Computed values

* rhombohedral ordered Ge0.1Si0.9 (R3m), -2.25% (0001) biaxial strain: Tersoff (force field) average volume per atom 19.6 A^3/atom
* orthorhombic BiSbO4 (Cmmm), ε_[010] = +0.8%, uniaxial: PBE lattice parameter a 7.197 Å, unit cell dimension b 7.493 Å, unit-cell parameter c 3.303 Å, theoretical density 7.359 g/cm^3, mean NN distance 2.074 Å, minimum distance from Sb to its nearest neighbors 1.975 Å
* delafossite CuInO2 (R-3m), +1.5% biaxial strain in the (11-20) plane: PET-OMAD-S (machine-learned potential) elastic strain energy 4.696 meV per atom, average in-plane stress (tensile positive) 3.664 GPa
* BaZrS2 (R-3m): SevenNet-l3i5 (machine-learned potential) average volume per atom 23.6 A^3/atom
* monoclinic PtCoGeSi (P2_1/m): MACE-MPA-0 (machine-learned potential) formation energy per atom -0.51 eV per atom
* monoclinic Li2Nb4O11 (C2/m): r2SCAN+D3(BJ) calculated minimum direct energy gap 3.158 eV
* monoclinic NbSbO5 (Cc), (001)-plane biaxial strain: -2.4%, cell clamped out of plane: MACE-MPA-0 (machine-learned potential) elastic strain energy 13.18 meV per atom, average in-plane stress (tensile positive) -7.474 GPa
* HfZr2SnO8 (Amm2), +4.5% shear strain between [001] and [100]: PBEsol mean NN distance 2.045 Å, minimum distance from Sn to its nearest neighbors 2.051 Å, d_max from Sn to its first coordination shell 2.071 Å